1. Al(NMe2)3 adsorbed on amorphous HfO2 with 6.7 OH per nm², coverage 0.84 per nm², reacted: AlC6H19N3 (with H from the surface, on Hf and O): RPBE-D3//r2SCAN+rVV10 (remark: not checked against measurements; one small patch, and a learned potential made the glass; counts from the monomer, though the vapour can be largely dimers; other products may be lower) reactive adsorption energy from the gas (negative if exothermic) -2.63 eV
2. clean alpha-phase Al2O3(0001) substrate after F2 adsorption, coverage 0.73 per nm², reacted: split into 2 × F (on Al), 1 F-F bond opened: rev-vdW-DF2//r2SCAN+rVV10 (remark: not checked against measurements; the gap nearly closes, so it's sensitive to the cell and method) reactive adsorption energy from the gas (negative if exothermic) -5.16 eV
3. SiMe3(NEt2) adsorbed on bare Co(0001), coverage 0.68 per nm², reacted: split into SiC6H16N (on Co) and CH3 (on Co), 1 Si-C bond opened: r2SCAN+rVV10 (remark: this method missed its lab check; other products may be lower) reactive adsorption energy from the gas (negative if exothermic) -1.63 eV
4. HF adsorbed on bare θ-TaN(0001), ending in Ta, coverage 1.12 per nm², reacted: split into F (on Ta) and H (on Ta), 1 F-H bond opened: rev-vdW-DF2 (remark: the same calculation in r2SCAN+rVV10 missed its lab check; the surface is metastable, as it has a lower form) reactive adsorption energy from the gas (negative if exothermic) -3.42 eV